Calculated properties

With DFT-HSE06, we obtain for a pair made of Si at the Al position and an Al vacancy (Si_Al–V_Al) in α-Al2O3 [R-3c, no. 167] (charge 0, spin 1, about C1 symmetry, nucleus: O with 3 Al at 1.77 to 1.85 Å, 3.11 Å from the atom with the most spin) (remark: the sign means little, as η is near 1) an oxygen-17 quadrupole coupling constant (QCC) of -1.78 MHz and a η_Q of 0.92.